DFT results

r2SCAN gives Ar migration by the interstitial mechanism in IrO2 (space group P42/mnm) (at the highest saddle for diffusion in three dimensions, Ar next to 3 Ir and 6 O, host Ir displaced off the lattice sites) a shortest Ar-Ir distance of 2.18 Å, a shortest Ar-O distance of 2.20 Å, a distance of Ar from the nearest ideal Ir site (a vacated one) of 1.15 Å and a length of Ar's hop of 1.71 Å.